DFT results

surface reaction CH3OH(ads) → CH2OH(ads) + H(ads) on Cp-covered Ru(0001) (1.9 Cp nm⁻²), supercell area of 1.59 nm² | r2SCAN+rVV10//rev-vdW-DF2 (remark: the same calculation in rev-vdW-DF2 missed its lab check on clean surfaces' barriers) | barrier height from the adsorbed reactant to the transition state: 0.71 eV | reverse reaction barrier with respect to separately adsorbed products: 0.99 eV
elementary step AlHI* → AlI* + H* on the Al/Cu-terminated θ-CuAl2(101) surface | r2SCAN+rVV10//rev-vdW-DF2 (remark: the same calculation in rev-vdW-DF2 missed its lab check; the saddle has no imaginary mode on a rigid slab) | barrier height from the adsorbed reactant to the transition state: 0.26 eV
decomposition of surface-bound HCOOH to surface-bound COOH and H on Mo(110) with 2.7 coadsorbed N(CH3)2 per nm², supercell area of 1.12 nm² | rev-vdW-DF2 (remark: this method missed its lab check on clean surfaces' barriers) | barrier height from the adsorbed reactant to the transition state: 0.31 eV | reverse reaction barrier with respect to separately adsorbed products: 0.99 eV | transition-state destabilization relative to the clean surface, both energies referenced to the gas (positive = less stable): 0.01 eV
the reaction SiH3N(CH3)2* → N(CH3)2* + SiH3* on Si-terminated C54-TiSi2(111) precovered with 4.4 CH3CH(CH3)O per nm², 1.36 nm² cell | RPBE//rev-vdW-DF2 (remark: the surface itself rearranges; the layer rearranges into a lower form than its reference; an adsorbed state may be short-lived; it may split as it lands; the layer has a lower arrangement that the search missed; counts from the reactant's rearranged layer; the top may be too high, as its layer is in a higher form than the reactant's; the search may have missed a lower arrangement of the layer; the reactant is unbound in this method, so this means little) | barrier height from the adsorbed reactant to the transition state: 4.14 eV
reaction Ni(cyclo[CCHCHCHCH])(Cp)* → Ni(Cp)* + cyclo[CCHCHCHCH]* on Ni/Si-terminated NiSi(010) (axes b < a < c) | RPBE//rev-vdW-DF2 (remark: an adsorbate's ring lies on the surface, and has nearly left its metal; the surface itself rearranges; the barrier may be far too high, as the path may not begin at the reactant's lowest pose; may include a sideways shift of the top layer, which this method favours) | barrier height from the adsorbed reactant to the transition state: 0.41 eV
the reaction Ir(CH2CHCH2)(CO)3* → Ir(CH2CHCH)(CO)3* + H* on Ir(111) precovered with 5.6 NH per nm², 1.61 nm² cell | r2SCAN+rVV10//rev-vdW-DF2 (remark: the same calculation in rev-vdW-DF2 missed its lab check on clean surfaces' barriers; a bond is so stretched that an adsorbate may be little more than its pieces; a ligand is bound by another atom than usual; the layer rearranges into a higher form than its reference, and a lower one may exist; an adsorbed state may be short-lived; the layer has a lower arrangement that the search missed; the barrier may be far too high, as the path may not begin at the reactant's lowest pose; the search may have missed a lower arrangement of the layer) | barrier height from the adsorbed reactant to the transition state: 0.76 eV
the reaction Mo(NH3)P(PF3)4* → Mo(NH3)P(PF3)3* + PF3* on Mo/N-terminated β-Mo2N(001) | RPBE//rev-vdW-DF2 | barrier height from the adsorbed reactant to the transition state: 0.77 eV
Cl elimination from adsorbed SiCl4 to adsorbed SiCl3 on Si-terminated PtSi(011) (lattice axes b < a < c) carrying 5.1 F/nm², supercell area of 1.58 nm² | rev-vdW-DF2 (remark: this method missed its lab check on clean surfaces' barriers; the surface itself rearranges; the layer rearranges into a higher form than its reference, and a lower one may exist) | barrier height from the adsorbed reactant to the transition state: 1.94 eV | transition-state energy relative to the gas-phase reactant: 1.59 eV | transition-state destabilization relative to the clean surface, both energies referenced to the gas (positive = less stable): 1.45 eV